Simulation summary

clean amorphous InGaZnO4, surface Ga atom (bonded to 3 O, and to C of the adsorbate; 1.8 Å below the adsorbate-free surface's top heavy atom) beside intact adsorbed C2H4, adsorption density 0.86 nm⁻²; r2SCAN ΔSCF on r2SCAN+rVV10 geometries (remark: its lab check passed, but had no case like this; one small patch, and a learned potential made the glass; its calibration, in a metal, may not carry over; a bond of the surface opens); core-level Ga 2p3/2 binding energy (from the vacuum level of the adsorbate-free surface, calibrated to one measured line) 1122.69 eV